* Be$_{2}$SiON$_{2}$ (I-4m2): HSE06 hybrid DFT calculated bandgap energy 5.44 eV
* Fe$_{3}$Mo$_{2}$W$_{2}$ (P6/mmm): r2SCAN meta-GGA calculated bandgap energy 0.00 eV